Calculated properties

Si: the Si(001) surface with 3 P and 3 H added, and 2 Si removed, structure c43625 | PBEsol | E − E<sub>start</sub>: 0.09 eV
HfO2: monoclinic HfO2 with 1 Al and 1 H added, and 1 Hf and 2 O removed, structure 06a168 | PBEsol | E − E<sub>start</sub>: -3.01 eV